Computed values

| formula | system | functional | nearest-neighbor Bi-N distance (charge state +1) [angstrom] | distance of the Bi atom from the lattice site, charge +1 [angstrom] | nearest-neighbor Bi-N distance (charge state 0) [angstrom] | distance of the Bi atom from the lattice site, charge 0 [angstrom] | nearest-neighbor Bi-N distance (charge state -2) [angstrom] | distance of the Bi atom from the lattice site, charge -2 [angstrom] |
|---|---|---|---|---|---|---|---|---|
| h-BN | Bi substituting for B (BiB) | r2SCAN+rVV10 | 2.11 | 1.04 | 2.09 | 0.94 | 2.16 | 1.18 |